formula  system  functional  remark  result
Ti_i in amorphous SiO2  E_F = E_CBM − E_g/2  DD-PBE0 on r2SCAN geometries  not checked against measurements; a learned potential made the glass  equilibrium charge state 2 e
aqueous speciation reaction [Mn(C6H6O7)(H2O)3] + H2O = [Mn(C6H5O7)(H2O)4]^- + H^+  ligand, in any protonation state: citrate  r2SCAN-D4/SMD//B3LYP-D4 with 12 explicit outer waters  the same calculation in ωB97M-V/SMD missed its lab check; the method's mean absolute error on like measurements is 2.6 log units  −log K_a at 25 °C 1.2
α-cristobalite SiO2(101) surface with 4.9 single silanol groups/nm²  reaction O-TiBr3* + H2O → O-TiBr2(OH)* + HBr (co-reactant's ligand exchange; following O-H* + TiBr4 → O-TiBr3* + HBr; the grafted Ti is bonded to one O of the surface), lateral cell size 1.63 nm²  HSE06-D3(BJ)//r2SCAN+rVV10  r2SCAN+rVV10 missed its lab check on barriers  activation energy E_a measured from the adsorbed state 0.95 eV; E_TS relative to the separated reactants -0.04 eV; ΔE‡_rev (adsorbed products → TS) 0.30 eV; overall activation energy (maximum energy increase from any state to any later state, including desorption) 1.10 eV
GaN(10-10), with one NH2 on each top Ga and one H on each top N  band of the rock of NH2 bonded to Ga (2 modes per cell) at the reacting site before the step N-H* + SiMe3(NMe2) → N-SiMe3* + HNMe2, 1.0 nm² cell  r2SCAN+rVV10  -  harmonic frequency ω of the band's lowest-frequency mode 849 cm^-1; harmonic vibrational frequency of the band's highest mode 857 cm^-1